Crystal, Symmetry, Case, Theory, Remark, Result
gas-phase DEA pathway of ZrCl2(OH) with ZrCl2⁻ as the ionic fragment and OH as the neutral fragment, -, -, PBE0-D3(BJ)//ωB97X-D3(BJ), not checked against measurements, thermodynamic threshold (T = 0 K) 4.28 eV
gaseous ZrCl4(NH2Me), -, -, PBE0-D3(BJ), -, molecular dipole moment 5.59 D; orbital energy of the HOMO -8.84 eV; calculated HOMO-LUMO separation 6.57 eV; zero-point vibrational energy (ZPVE) 191.1 kJ/mol; S°(298 K) 455 J/(mol K); harmonic frequency of the strongest IR band 397 cm-1
MoC, P-6m2, Ru_C, DFT (r2SCAN), -, "Bader charge on Ru -0.40 e; Ru site moment, m(Ru) 0.0 Bohr magnetons; relaxation volume ΔV_rel 14.3 Å3; d_min(Ru-Mo) 2.28 Å; d_min(Ru-C) 2.33 Å"
"otherwise clean Si(001)-2×1, strained by −3.0% in its plane", -, "reaction H* + H* → H2(g) (recombinative desorption) at the two atoms of one dimer (Si-H and Si-H), 2.22 nm² cell", HSE06-D3(BJ)//r2SCAN+rVV10, not checked against measurements, "reaction energy with products at infinite separation 1.98 eV; reaction energy ΔE before by-product desorption, products adsorbed 1.87 eV; energy required to desorb the gaseous product 0.11 eV"
atomic H adlayer on Si-terminated Mo5Si3(110), -, 1.01 nm² cell, rev-vdW-DF2, not checked against measurements, "average formation energy per adsorbate at a coverage of 1.0 nm⁻², relative to gas-phase H2 -0.54 eV; average formation energy per adsorbate at a coverage of 4.0 nm⁻², relative to gas-phase H2 -0.43 eV; average formation energy per adsorbate at a coverage of 6.0 nm⁻², relative to gas-phase H2 -0.35 eV; average formation energy per adsorbate at a coverage of 8.0 nm⁻², relative to gas-phase H2 -0.30 eV; average formation energy per adsorbate at a coverage of 9.9 nm⁻², relative to gas-phase H2 -0.25 eV; average formation energy per adsorbate at a coverage of 11.9 nm⁻², relative to gas-phase H2 -0.21 eV"
HfO2 in the orthorhombic Pbcn structure with 12.5% La and 12.5% Ta substitution on the cation sublattice, -, "stress-free, one quasi-random Hf24La4Ta4O64 cell", HSE06 on r2SCAN+rVV10 geometries, not checked against measurements; the polar phase is strongly distorted, "energy difference from the polar Pca2_1 phase, E − E(Pca2_1) -25.2 meV per formula unit"
polar orthorhombic (Pca21) HfO2, -, (011) film at -2% biaxial strain, DFT (r2SCAN), not checked against measurements, calculated energy gap 5.0 eV
wurtzite GaN, P63mc, "Pt on Ga's site, net spin 2 μB at charge +1 and 3 μB at charge 0", hybrid DFT (HSE06), such values missed their lab check, "ΔE_rel at q = +1, initial geometry q = 0 0.53 eV; S_HR in charge state +1, from the geometry of charge state 0 13; ħΩ (charge +1, +1/0 configuration coordinate) 34 meV; ΔE_rel at q = 0, initial geometry q = +1 0.58 eV; S_HR in charge state 0, from the geometry of charge state +1 14; ħΩ (charge 0, +1/0 configuration coordinate) 35 meV"